First-principles data

Q: What does r²SCAN+rVV10 give for strontium at the boron position in hexagonal BN?
A: The Q_Bader(Sr), q = +1 is 1.55 e, the Q_Bader(Sr), q = 0 is 1.51 e and the Q_Bader(Sr), q = -1 is 1.48 e.